Formula, Symmetry, System, Theory, Maximum p-type power factor along the best axis at 300 K (τ = 10 fs) [μW/(cm K²)], "Thermoelectric power factor (PF) anisotropy ratio, best/worst axis, with hole doping optimised for the best axis (T = 300 K)"
trigonal ordered CdTe₀.₂Se₀.₈, P3m1, "temperature: 300, doping: 20", DFT-r2SCAN, 4.8, 1000